First-principles data

formula	case	method	remark	result
uncoated rutile-phase SnO2(110)	ordered monolayer of the carboxylic acid C7H6O2 (R-COOH → RCOO* + H*, R = phenyl, H* on a surface anion)	rev-vdW-DF2	not checked against measurements; sensitive to the slab's thickness; a small difference, which magnifies errors	incremental reaction energy per added molecule (2.33 → 3.11 nm⁻², negative if exothermic) -2.2 eV; incremental reaction energy per added molecule (3.11 → 4.66 nm⁻², negative if exothermic) -1.7 eV
amorphous In-Ga-Zn oxide (In:Ga:Zn = 3:1:1)	Zn atom (bonded to 4 O at 1.93 to 2.07 Å), defect-free, quenched sample 5	r²SCAN with semicore states	such values missed their lab check; a learned potential made the glass	⁶⁷Zn quadrupolar coupling constant C_Q -20.3 MHz
CuInP2S6-type CuBiP2Se6 monolayer	P up, relaxed from a polar starting geometry	HSE06 on r²SCAN+rVV10 geometries	not checked against measurements; another form is lower than the polar one	perpendicular 2D polarization P_⊥ (positive from bottom to top) 2.55 pC/m; change in electrostatic potential from the vacuum below to the vacuum above 0.288 V
amorphous In-Ga-Zn oxide (In:Ga:Zn = 2:1:2)	O atom (neighbours Ga at 1.94 Å (which has 4 O), Zn at 2.05 Å (4 O), In at 2.11 Å (6 O); 2.52 Å from the defect) at an O vacancy holding one H (charge 0; as H on metal; the missing O was bonded to 2 In and 1 Ga; nearest metals Ga at 1.6 Å, In at 1.7 Å, Ga at 3.3 Å, In at 3.4 Å and Zn at 3.5 Å)	LAK on r²SCAN geometries	not checked against measurements; a learned potential made the glass; it may ionize in a larger cell; this form is never the stable one in HSE06	¹⁷O Fermi contact term -48.1 MHz; ¹⁷O hyperfine coupling A_xx (smallest-magnitude principal value) -36.7 MHz; ¹⁷O hyperfine tensor eigenvalue of second-largest magnitude -37.1 MHz; principal value of A(¹⁷O) with the largest magnitude -70.5 MHz
amorphous InZnO_x (In/Zn = 5/1)	O atom (bonded to 4 In at 2.08 to 2.29 Å), pristine, quenched model 7	r²SCAN with semicore states	such values missed their lab check; a learned potential made the glass	¹⁷O quadrupole coupling constant (C_Q) 1.96 MHz
gaseous In(allyl)	name: (allyl)indium	binary-encounter-Bethe (BEB) theory on G0W0 levels//ωB97X-D3(BJ)	not checked against measurements; a structure keeps a stray imaginary mode	k_ion (Maxwellian electrons, k_BT = 2 eV) 1.1e-15 m³/s; k_ion (Maxwellian electrons, k_BT = 3 eV) 5.7e-15 m³/s; k_ion (Maxwellian electrons, k_BT = 5 eV) 2.7e-14 m³/s; k_ion (Maxwellian electrons, k_BT = 10 eV) 1.1e-13 m³/s
zincite (ZnO)	F–vacancy defect pair (F_O–V_Zn), μ_tot(q = 0) = 1 μB, μ_tot(q = -1) = 0 μB	HISS	such values missed their lab check	lattice relaxation energy in charge state 0, starting from the relaxed structure of charge state -1 0.92 eV; mean number of phonons emitted (Huang–Rhys factor) on relaxing in charge state 0 from the charge -1 geometry 29; energy of the effective phonon mode at charge 0, 1D configuration coordinate for the 0/-1 transition 28 meV; lattice relaxation energy in charge state -1, starting from the relaxed structure of charge state 0 1.08 eV; mean number of phonons emitted (Huang–Rhys factor) on relaxing in charge state -1 from the charge 0 geometry 29; energy of the effective phonon mode at charge -1, 1D configuration coordinate for the 0/-1 transition 34 meV
amorphous InZnO_x (In/Zn = 1/5)	Zn atom (bonded to 4 O; 2.47 Å from the defect) at interstitial H (charge +1; as a hydroxyl; nearest metals Zn at 2.3 Å, Zn at 2.4 Å, Zn at 2.5 Å, Zn at 2.6 Å and Zn at 3.1 Å)	HSE06 on r²SCAN geometries	such values missed their lab check; a learned potential made the glass; the sign means little, as η is near 1	⁶⁷Zn quadrupolar coupling constant C_Q -12.6 MHz
zircon (ZrSiO4)	F–P defect pair (F_O–P_Si), charge -1, spin 1/2, about C1 symmetry, nucleus: O with 1 Si at 1.62 Å and 2 Zr at 2.21 to 2.24 Å, 5.65 Å from the atom with the most spin	HSE06	this charge is never the stable one	principal component of A(¹⁷O) with the smallest absolute value -6.88 MHz; ¹⁷O A-tensor eigenvalue of intermediate magnitude -7.08 MHz; principal component of A(¹⁷O) with the largest absolute value -8.58 MHz; A_iso^core(¹⁷O) 0.04 MHz
clean diamond(001)-2×1	neutral Si atom on C's site, in-plane supercell area 1.01 nm²	r²SCAN+rVV10	this method missed its lab check; a structure isn't fully relaxed; its electronic state is in doubt	segregation energy from the ninth to the fourth atomic layer (under a dimer row), negative if favourable 1.15 eV
Mn_Cu substitutional defect at the Σ5(310)[001] STGB in fcc Cu	one manganese atom for every 0.20 nm² of grain boundary, elongated normal to it at 0 K with transverse dimensions constrained, 40-site bicrystal of least width 3.6 Å, boundaries separated by 12 Å, strain based on the clean bicrystal's length, positive values tensile	r²SCAN	-	normal component of stress at 18% extension 19.0 GPa
H2Se on unpassivated C54-TiSi2(001)	undissociated, 0.64 molecules/nm²	optB88-vdW	the thin slab distorts; the surface is metastable, as it has a lower form; at best metastable, as a reacted form is lower in r2SCAN+rVV10	shortest adsorbate–surface Se–Ti distance 2.73 Å